{"formula": "wurtzite gallium nitride", "sg": "P6₃mc", "case": "palladium at the gallium position (Pd(Ga)), charge -1, spin 1, about Cs symmetry, nucleus: Pd with 4 N at 2.14 to 2.16 Å, part of the defect and with the most spin", "xc": "HSE06", "remark": "transition-metal guests' couplings missed their lab check; the orbital term is left out, and may be large", "¹⁰⁵Pd isotropic hyperfine coupling constant A_iso [MHz]": 73.2, "axial term (A∥ − a)/2 of the hyperfine interaction with the palladium-105 nucleus [MHz]": -11.6}